Simulation summary

With LDA, we obtain for Mn₂YSi₂ (space group Fmmm, #69) a magnetization M of 0.70 Bohr magnetons per atom. With MACE-MPA-0 (machine-learned potential), we obtain for the zinc silver germanide Zn$_{4}$Ag$_{4}$Ge (space group I4/mmm, no. 139) a modulus of rigidity (Hill average) of 15.94 GPa, an isotropic Young's modulus in the Voigt–Reuss–Hill (VRH) scheme of 44.60 GPa, a stiffness matrix element C11 of 101.2 GPa, a stiffness matrix element C12 of 56.41 GPa, a stiffness matrix element C13 of 63.62 GPa and a stiffness matrix element C33 of 91.52 GPa.